DFT results

In12GeBi3 (P4/mmm)
functional: r²SCAN
occupation n_5s per In atom: 1.4
In 5s-band center vs. EF (occupied states): -4.40 eV
occupation n_5p per In atom: 1.6
In 5p-band center vs. EF (occupied states): -3.71 eV
occupation n_4s per Ge atom: 1.7
Ge 4s-band center vs. EF (occupied states): -7.51 eV

NiV2O6 (P-31m)
functional: r²SCAN+U
occupation n_3d per Ni atom: 8.1
occupied Ni 3d band center relative to the valence band maximum: -2.59 eV
occupation n_3d per V atom: 2.8
occupied V 3d band center relative to the valence band maximum: -3.84 eV
occupation n_2p per O atom: 4.8
occupied O 2p band center relative to the valence band maximum: -2.88 eV

BaGaPO (P3m1)
functional: r²SCAN
occupation n_3p per P atom: 4.0
occupied P 3p band center relative to the valence band maximum: -1.65 eV
occupation n_2p per O atom: 5.2
occupied O 2p band center relative to the valence band maximum: -2.64 eV

Sc4W2Si3C3 (C2/c)
functional: r²SCAN
occupation n_2p per C atom: 3.3
C 2p-band center vs. EF (occupied states): -3.72 eV

Rb3Sn2I5Br2 (I4/mmm)
functional: r²SCAN+rVV10
occupation n_4p per Rb atom: 6.0
occupied Rb 4p band center relative to the valence band maximum: -12.00 eV
occupation n_5s per Sn atom: 1.9
occupied Sn 5s band center relative to the valence band maximum: -6.28 eV
occupation n_5p per Sn atom: 1.7
occupation n_5p per I atom: 5.4

YPd12B4 (Im-3)
functional: r²SCAN
occupation n_4d per Y atom: 1.9
Y 4d-band center vs. EF (occupied states): -3.19 eV
occupation n_4d per Pd atom: 9.2
Pd 4d-band center vs. EF (occupied states): -3.03 eV
occupation n_2p per B atom: 2.3
B 2p-band center vs. EF (occupied states): -4.55 eV

Pd2IrO6 (Pnnm)
functional: r²SCAN
occupation n_4d per Pd atom: 7.9
Pd 4d-band center vs. EF (occupied states): -4.45 eV
occupation n_5d per Ir atom: 6.5
Ir 5d-band center vs. EF (occupied states): -4.27 eV
occupation n_2p per O atom: 4.8
O 2p-band center vs. EF (occupied states): -4.65 eV

SrAuScSe3 (C2/m)
functional: r²SCAN
occupation n_5d per Au atom: 9.7
occupied Au 5d band center relative to the valence band maximum: -4.20 eV
occupation n_3d per Sc atom: 1.6
occupation n_4p per Se atom: 5.0
occupied Se 4p band center relative to the valence band maximum: -3.30 eV

In5Br4Cl (R-3m)
functional: r²SCAN+rVV10
occupation n_5s per In atom: 1.9
occupied In 5s band center relative to the valence band maximum: -3.18 eV
occupation n_5p per In atom: 0.8
occupation n_4p per Br atom: 5.3
occupied Br 4p band center relative to the valence band maximum: -3.33 eV
occupation n_3p per Cl atom: 5.4

Na3YbCl6 (R3)
functional: r²SCAN+rVV10
occupation n_5d per Yb atom: 1.9
occupation n_4f per Yb atom: 13.1
occupied Yb 4f band center relative to the valence band maximum: -1.39 eV
occupation n_3p per Cl atom: 5.6
occupied Cl 3p band center relative to the valence band maximum: -1.07 eV

C13H10N2O4 (P21)
functional: r²SCAN+rVV10
occupation n_2p per N atom: 2.8
occupied N 2p band center relative to the valence band maximum: -6.61 eV

C6H16F2N2O6SU (P-1)
functional: r²SCAN+rVV10
occupation n_2p per N atom: 3.9
occupied N 2p band center relative to the valence band maximum: -6.52 eV
occupation n_1s per H atom: 0.6
occupied H 1s band center relative to the valence band maximum: -4.79 eV
occupation n_6d per U atom: 1.6
occupied U 6d band center relative to the valence band maximum: -3.32 eV

ZrNiRhIn (F-43m)
functional: r²SCAN
occupation n_4d per Zr atom: 3.0
Zr 4d-band center vs. EF (occupied states): -2.76 eV
occupation n_3d per Ni atom: 8.8
Ni 3d-band center vs. EF (occupied states): -2.12 eV
occupation n_4d per Rh atom: 8.4
Rh 4d-band center vs. EF (occupied states): -2.78 eV

K6InO4 (P63mc)
functional: r²SCAN
occupation n_2p per O atom: 5.2
O 2p-band center vs. EF (occupied states): -4.09 eV

KVH2Cl8 (P-1)
functional: r²SCAN+rVV10
occupation n_3p per Cl atom: 5.3
occupied Cl 3p band center relative to the valence band maximum: -1.81 eV

ZnUO4 (Cmmm)
functional: r²SCAN
occupation n_3d per Zn atom: 9.9
occupied Zn 3d band center relative to the valence band maximum: -4.55 eV
occupation n_6d per U atom: 1.6
occupied U 6d band center relative to the valence band maximum: -3.52 eV
occupation n_5f per U atom: 2.5
occupied U 5f band center relative to the valence band maximum: -1.89 eV

SrGa2AlGe (Imm2)
functional: r²SCAN
occupation n_4s per Ge atom: 1.3
Ge 4s-band center vs. EF (occupied states): -9.14 eV
occupation n_4p per Ge atom: 3.1
Ge 4p-band center vs. EF (occupied states): -3.67 eV

Sc4Co2Ir (R-3m)
functional: r²SCAN
occupation n_3d per Sc atom: 1.9
Sc 3d-band center vs. EF (occupied states): -1.65 eV
occupation n_3d per Co atom: 8.0
Co 3d-band center vs. EF (occupied states): -1.45 eV
occupation n_5d per Ir atom: 8.1
Ir 5d-band center vs. EF (occupied states): -2.86 eV

YAg3Ga (Pmmn)
functional: r²SCAN
occupation n_4p per Ga atom: 2.7
Ga 4p-band center vs. EF (occupied states): -2.74 eV

La2Ti3O9 (P-1)
functional: r²SCAN
occupation n_5d per La atom: 1.1
occupied La 5d band center relative to the valence band maximum: -2.29 eV
occupation n_4f per La atom: 0.2
occupied La 4f band center relative to the valence band maximum: -1.30 eV
occupation n_3d per Ti atom: 2.0
occupied Ti 3d band center relative to the valence band maximum: -2.76 eV

Ba2CdUO6 (Fm-3m)
functional: r²SCAN
occupation n_5p per Ba atom: 5.9
occupied Ba 5p band center relative to the valence band maximum: -11.68 eV
occupation n_4d per Cd atom: 9.9
occupied Cd 4d band center relative to the valence band maximum: -6.47 eV
occupation n_6d per U atom: 1.9
occupied U 6d band center relative to the valence band maximum: -3.35 eV

Nb2NiOsSn2 (I-42d)
functional: r²SCAN
occupation n_4d per Nb atom: 4.2
occupied Nb 4d band center relative to the valence band maximum: -2.20 eV
occupation n_3d per Ni atom: 8.8
occupied Ni 3d band center relative to the valence band maximum: -2.41 eV
occupation n_5d per Os atom: 7.1
occupied Os 5d band center relative to the valence band maximum: -2.54 eV

Ca3Au4Zn4 (Immm)
functional: r²SCAN
occupation n_5d per Au atom: 9.8
Au 5d-band center vs. EF (occupied states): -4.99 eV
occupation n_3d per Zn atom: 10
Zn 3d-band center vs. EF (occupied states): -7.53 eV

C20H10F8O4 (P-1)
functional: r²SCAN+rVV10
occupation n_2p per C atom: 2.5
occupied C 2p band center relative to the valence band maximum: -5.33 eV
occupation n_1s per H atom: 0.7
occupied H 1s band center relative to the valence band maximum: -5.62 eV
occupation n_2p per O atom: 4.4
occupied O 2p band center relative to the valence band maximum: -3.72 eV